Computed values

[a collision-limit estimate on CCSD(T)//PBE0-D3(BJ)] gas-phase reaction InMe(NH2)2 → In(NH2)2 + Me (remark: not checked against measurements): log10 of an upper bound on the high-pressure rate constant in s⁻¹ (200 °C) = -11.9, log10 of an upper bound on the high-pressure rate constant in s⁻¹ (300 °C) = -6.7, log10 of an upper bound on the high-pressure rate constant in s⁻¹ (400 °C) = -3.1
[a collision-limit estimate on PBE0-D3(BJ)] gas-phase reaction PtF3 → PtF2 + F (remark: not checked against measurements; spin-orbit coupling is treated only roughly): log10 of an upper bound on the high-pressure rate constant in s⁻¹ (200 °C) = -8.8, log10 of an upper bound on the high-pressure rate constant in s⁻¹ (300 °C) = -4.6, log10 of an upper bound on the high-pressure rate constant in s⁻¹ (400 °C) = -1.6
[a collision-limit estimate on r²SCAN-D4//PBE0-D3(BJ)] gas-phase reaction InHEt2 → InEt2 + H (remark: not checked against measurements): log10 of an upper bound on the high-pressure rate constant in s⁻¹ (200 °C) = -14.4, log10 of an upper bound on the high-pressure rate constant in s⁻¹ (300 °C) = -8.9, log10 of an upper bound on the high-pressure rate constant in s⁻¹ (400 °C) = -5.1
[a collision-limit estimate on r²SCAN-D4//PBE0-D3(BJ)] gas-phase reaction [In(NCO)3]2 → 2 In(NCO)3 (remark: not checked against measurements): log10 of an upper bound on the high-pressure rate constant in s⁻¹ (200 °C) = -0.5, log10 of an upper bound on the high-pressure rate constant in s⁻¹ (300 °C) = 2.8, log10 of an upper bound on the high-pressure rate constant in s⁻¹ (400 °C) = 5.2
[a collision-limit estimate on CCSD(T)//PBE0-D3(BJ)] the gas-phase reaction [Ga(NH2)3]2 → 2 Ga(NH2)3 (remark: not checked against measurements): log10 of an upper bound on the high-pressure rate constant in s⁻¹ (200 °C) = 0.4, log10 of an upper bound on the high-pressure rate constant in s⁻¹ (300 °C) = 3.6, log10 of an upper bound on the high-pressure rate constant in s⁻¹ (400 °C) = 5.9
[a collision-limit estimate on ωB97M-V//PBE0-D3(BJ)] gas-phase reaction SeH(NHtBu) → SeH + NHtBu (remark: not checked against measurements): log10 of an upper bound on the high-pressure rate constant in s⁻¹ (200 °C) = -5.9, log10 of an upper bound on the high-pressure rate constant in s⁻¹ (300 °C) = -1.7, log10 of an upper bound on the high-pressure rate constant in s⁻¹ (400 °C) = 1.2
[a collision-limit estimate on ωB97M-V//PBE0-D3(BJ)] the gas-phase reaction Ru(CO)4(PMe3) → Ru(CO)4 + PMe3 (remark: not checked against measurements): log10 of an upper bound on the high-pressure rate constant in s⁻¹ (200 °C) = -0.8, log10 of an upper bound on the high-pressure rate constant in s⁻¹ (300 °C) = 2.7, log10 of an upper bound on the high-pressure rate constant in s⁻¹ (400 °C) = 5.2
[a collision-limit estimate on CCSD(T)//PBE0-D3(BJ)] the gas-phase reaction [GaH3]2 → 2 GaH3 (remark: not checked against measurements): log10 of an upper bound on the high-pressure rate constant in s⁻¹ (200 °C) = 4.9, log10 of an upper bound on the high-pressure rate constant in s⁻¹ (300 °C) = 7.0, log10 of an upper bound on the high-pressure rate constant in s⁻¹ (400 °C) = 8.3
[a collision-limit estimate on ωB97M-V//PBE0-D3(BJ)] gas-phase reaction BiCl2(OiPr) → BiCl2 + OiPr (remark: not checked against measurements): log10 of an upper bound on the high-pressure rate constant in s⁻¹ (200 °C) = -8.8, log10 of an upper bound on the high-pressure rate constant in s⁻¹ (300 °C) = -3.8, log10 of an upper bound on the high-pressure rate constant in s⁻¹ (400 °C) = -0.3
[a collision-limit estimate on PBE0-D3(BJ)] the gas-phase reaction [LiBr]2 → 2 LiBr (remark: not checked against measurements): log10 of an upper bound on the high-pressure rate constant in s⁻¹ (200 °C) = -6.1, log10 of an upper bound on the high-pressure rate constant in s⁻¹ (300 °C) = -2.2, log10 of an upper bound on the high-pressure rate constant in s⁻¹ (400 °C) = 0.5
[a collision-limit estimate on r²SCAN-D4//PBE0-D3(BJ)] the gas-phase reaction AlEt3(PH3) → AlEt3 + PH3 (remark: not checked against measurements): log10 of an upper bound on the high-pressure rate constant in s⁻¹ (200 °C) = 11.8, log10 of an upper bound on the high-pressure rate constant in s⁻¹ (300 °C) = 12.7
[a collision-limit estimate on ωB97M(2)//PBE0-D3(BJ)] gas-phase reaction SiMe3I → SiMe3 + I (remark: not checked against measurements): log10 of an upper bound on the high-pressure rate constant in s⁻¹ (200 °C) = -21.2, log10 of an upper bound on the high-pressure rate constant in s⁻¹ (300 °C) = -14.6, log10 of an upper bound on the high-pressure rate constant in s⁻¹ (400 °C) = -10.0
[a collision-limit estimate on r²SCAN-D4//PBE0-D3(BJ)] gas-phase reaction Hf(NMe2)3(NEt2) → Hf(NMe2)2(NEt2) + NMe2 (remark: not checked against measurements): log10 of an upper bound on the high-pressure rate constant in s⁻¹ (200 °C) = -20.3, log10 of an upper bound on the high-pressure rate constant in s⁻¹ (300 °C) = -13.2, log10 of an upper bound on the high-pressure rate constant in s⁻¹ (400 °C) = -8.3
[a collision-limit estimate on PBE0-D3(BJ)] gas-phase reaction WCl2(OiPr)4 → WCl2(OiPr)3 + OiPr (remark: not checked against measurements): log10 of an upper bound on the high-pressure rate constant in s⁻¹ (200 °C) = -13.3, log10 of an upper bound on the high-pressure rate constant in s⁻¹ (300 °C) = -7.4, log10 of an upper bound on the high-pressure rate constant in s⁻¹ (400 °C) = -3.2
[a collision-limit estimate on PBE0-D3(BJ)] gas-phase reaction Hf(nPr)(NMe2)3 → Hf(NMe2)3 + nPr (remark: not checked against measurements): log10 of an upper bound on the high-pressure rate constant in s⁻¹ (200 °C) = -13.2, log10 of an upper bound on the high-pressure rate constant in s⁻¹ (300 °C) = -7.4, log10 of an upper bound on the high-pressure rate constant in s⁻¹ (400 °C) = -3.3
[a collision-limit estimate on ωB97M(2)//PBE0-D3(BJ)] gas-phase reaction CCl → C + Cl (remark: not checked against measurements): log10 of an upper bound on the high-pressure rate constant in s⁻¹ (200 °C) = -28.5, log10 of an upper bound on the high-pressure rate constant in s⁻¹ (300 °C) = -20.8, log10 of an upper bound on the high-pressure rate constant in s⁻¹ (400 °C) = -15.5
[a collision-limit estimate on ωB97M-V//PBE0-D3(BJ)] gas-phase reaction SnH3(NHMe) → SnH3 + NHMe (remark: not checked against measurements): log10 of an upper bound on the high-pressure rate constant in s⁻¹ (200 °C) = -12.1, log10 of an upper bound on the high-pressure rate constant in s⁻¹ (300 °C) = -6.9, log10 of an upper bound on the high-pressure rate constant in s⁻¹ (400 °C) = -3.2
[a collision-limit estimate on ωB97M-V//PBE0-D3(BJ)] gas-phase reaction ZrBr(OMe)3 → Zr(OMe)3 + Br (remark: not checked against measurements): log10 of an upper bound on the high-pressure rate constant in s⁻¹ (200 °C) = -29.7, log10 of an upper bound on the high-pressure rate constant in s⁻¹ (300 °C) = -21.4, log10 of an upper bound on the high-pressure rate constant in s⁻¹ (400 °C) = -15.5
[a collision-limit estimate on PBE0-D3(BJ)] gas-phase reaction TaH2 → TaH + H (remark: not checked against measurements; spin-orbit coupling is treated only roughly; a ground state's spin is unsure): log10 of an upper bound on the high-pressure rate constant in s⁻¹ (200 °C) = -18.9, log10 of an upper bound on the high-pressure rate constant in s⁻¹ (300 °C) = -13.0, log10 of an upper bound on the high-pressure rate constant in s⁻¹ (400 °C) = -8.8
[a collision-limit estimate on ωB97M(2)//PBE0-D3(BJ)] gas-phase reaction MoCl3(OiPr)2 → MoCl3(OiPr) + OiPr (remark: not checked against measurements): log10 of an upper bound on the high-pressure rate constant in s⁻¹ (200 °C) = -11.1, log10 of an upper bound on the high-pressure rate constant in s⁻¹ (300 °C) = -5.6, log10 of an upper bound on the high-pressure rate constant in s⁻¹ (400 °C) = -1.7
[a collision-limit estimate on ωB97M-V//PBE0-D3(BJ)] gas-phase reaction CoCl2(OH2) → CoCl2 + H2O (remark: not checked against measurements): log10 of an upper bound on the high-pressure rate constant in s⁻¹ (200 °C) = 8.5, log10 of an upper bound on the high-pressure rate constant in s⁻¹ (300 °C) = 9.8, log10 of an upper bound on the high-pressure rate constant in s⁻¹ (400 °C) = 10.6
[a collision-limit estimate on ωB97M(2)//PBE0-D3(BJ)] gas-phase reaction Cu(OiPr) → Cu + OiPr (remark: not checked against measurements): log10 of an upper bound on the high-pressure rate constant in s⁻¹ (200 °C) = -13.2, log10 of an upper bound on the high-pressure rate constant in s⁻¹ (300 °C) = -8.0, log10 of an upper bound on the high-pressure rate constant in s⁻¹ (400 °C) = -4.3
[a collision-limit estimate on ωB97M-V//PBE0-D3(BJ)] gas-phase reaction Zr(NMe2)3(OPh) → Zr(NMe2)3 + OPh (remark: not checked against measurements): log10 of an upper bound on the high-pressure rate constant in s⁻¹ (200 °C) = -28.5, log10 of an upper bound on the high-pressure rate constant in s⁻¹ (300 °C) = -20.2, log10 of an upper bound on the high-pressure rate constant in s⁻¹ (400 °C) = -14.4
[a collision-limit estimate on PBE0-D3(BJ)] the gas-phase reaction Co(CO)2(NO)(py) → Co(CO)2(NO) + pyridine, py: pyridine (remark: not checked against measurements): log10 of an upper bound on the high-pressure rate constant in s⁻¹ (200 °C) = 6.8, log10 of an upper bound on the high-pressure rate constant in s⁻¹ (300 °C) = 9.0, log10 of an upper bound on the high-pressure rate constant in s⁻¹ (400 °C) = 10.5
[a collision-limit estimate on ωB97M(2)//PBE0-D3(BJ)] gas-phase reaction FeCpH(CO)2 → FeCpH(CO) + CO (remark: not checked against measurements; far from the other functionals): log10 of an upper bound on the high-pressure rate constant in s⁻¹ (200 °C) = -16.1, log10 of an upper bound on the high-pressure rate constant in s⁻¹ (300 °C) = -9.9, log10 of an upper bound on the high-pressure rate constant in s⁻¹ (400 °C) = -5.5
[a collision-limit estimate on ωB97M-V//PBE0-D3(BJ)] gas-phase reaction TaCl4(dmp) → TaCl4 + dmp, dmp: 3-dimethylaminopropyl (remark: not checked against measurements): log10 of an upper bound on the high-pressure rate constant in s⁻¹ (200 °C) = -11.4, log10 of an upper bound on the high-pressure rate constant in s⁻¹ (300 °C) = -5.7, log10 of an upper bound on the high-pressure rate constant in s⁻¹ (400 °C) = -1.6
[a collision-limit estimate on r²SCAN-D4//PBE0-D3(BJ)] the gas-phase reaction Ru(EtCp)Me(CO)2 → RuMe(CO)2 + EtCp (remark: not checked against measurements): log10 of an upper bound on the high-pressure rate constant in s⁻¹ (200 °C) = -21.8, log10 of an upper bound on the high-pressure rate constant in s⁻¹ (300 °C) = -14.2, log10 of an upper bound on the high-pressure rate constant in s⁻¹ (400 °C) = -8.9
[a collision-limit estimate on CCSD(T)//PBE0-D3(BJ)] the gas-phase reaction SiH3(OiPr) → SiH2(OiPr) + H (remark: not checked against measurements): log10 of an upper bound on the high-pressure rate constant in s⁻¹ (200 °C) = -25.9, log10 of an upper bound on the high-pressure rate constant in s⁻¹ (300 °C) = -18.5, log10 of an upper bound on the high-pressure rate constant in s⁻¹ (400 °C) = -13.2
[a collision-limit estimate on ωB97M(2)//PBE0-D3(BJ)] gas-phase reaction Rh(iPr-amd)(C2H4)2 → Rh(iPr-amd)(C2H4) + C2H4, iPr-amd: N,N'-diisopropylacetamidinato (remark: not checked against measurements): log10 of an upper bound on the high-pressure rate constant in s⁻¹ (200 °C) = 1.5, log10 of an upper bound on the high-pressure rate constant in s⁻¹ (300 °C) = 4.6, log10 of an upper bound on the high-pressure rate constant in s⁻¹ (400 °C) = 6.7
[a collision-limit estimate on r²SCAN-D4//PBE0-D3(BJ)] gas-phase reaction AsF → As + F (remark: not checked against measurements): log10 of an upper bound on the high-pressure rate constant in s⁻¹ (200 °C) = -31.0, log10 of an upper bound on the high-pressure rate constant in s⁻¹ (300 °C) = -23.0, log10 of an upper bound on the high-pressure rate constant in s⁻¹ (400 °C) = -17.3
[a collision-limit estimate on r²SCAN-D4//PBE0-D3(BJ)] gas-phase reaction ZrCl4(NHMe2) → ZrCl4 + HNMe2 (remark: not checked against measurements): log10 of an upper bound on the high-pressure rate constant in s⁻¹ (200 °C) = 7.3, log10 of an upper bound on the high-pressure rate constant in s⁻¹ (300 °C) = 9.1, log10 of an upper bound on the high-pressure rate constant in s⁻¹ (400 °C) = 10.5
[a collision-limit estimate on CCSD(T)//PBE0-D3(BJ)] gas-phase reaction As(NMe2) → As + NMe2 (remark: not checked against measurements; a ground state's spin is unsure): log10 of an upper bound on the high-pressure rate constant in s⁻¹ (200 °C) = -5.5, log10 of an upper bound on the high-pressure rate constant in s⁻¹ (300 °C) = -1.6, log10 of an upper bound on the high-pressure rate constant in s⁻¹ (400 °C) = 1.2